Q: What does DFT-LDA give for CoF [Fm-3m] (pressurized to 10 GPa)?
A: The mean Fermi velocity is 1.625 10⁵ m/s, the spin polarisation near the Fermi level is -96.58 % and the largest spin moment on one atom is 2.021 μB.

Task: estimate the GGA-PBEsol result for TiIrCoAl [P4mm] (remark: doubtful).
Answer: mean Fermi velocity 2.432 10⁵ m/s, Drude plasma energy (along c) 1.784 eV and resistivity times mean free path, ρλ (along c) 48.23 10⁻¹⁶ Ω m²

Q: What does PBE+SOC give for CeO [Fm-3m] (under biaxial strain of -1.5% in the (111) plane, other dimensions fixed)?
A: The mean Fermi velocity is 1.712 10⁵ m/s.

Task: estimate the optB88-vdW result for RhAl3 [Pm-3m] (remark: doubtful).
Answer: mean Fermi velocity 5.789 10⁵ m/s

Q: What does RPBE+D3 give for CuInAsCl [R3m]?
A: The mean Fermi velocity is 3.753 10⁵ m/s.

Task: estimate the r²SCAN result for hcp Mg [P63/mmc] (remark: doubtful).
Answer: mean Fermi velocity 9.252 10⁵ m/s

Q: What does revPBE give for LiMg [P4/mmm] (on the lattice of LiBi) (remark: doubtful)?
A: The mean Fermi velocity is 9.396 10⁵ m/s.

Q: What does GGA-PBE give for Al (remark: doubtful)?
A: The mean Fermi velocity is 14.51 10⁵ m/s.

Q: What does GGA-PBE give for Li2ScTa [Pmm2]?
A: The mean Fermi velocity is 3.380 10⁵ m/s.

Q: What does revPBE give for CoNiCuIn [F-43m]?
A: The mean Fermi velocity is 2.446 10⁵ m/s.

Task: estimate the vdW-DF2 result for L12 Ni3Pt [Pm-3m] (remark: doubtful).
Answer: mean Fermi velocity 2.188 10⁵ m/s

Task: estimate the r²SCAN result for ordered TiSi0.5Ge0.5 [Pmmm].
Answer: mean Fermi velocity 4.096 10⁵ m/s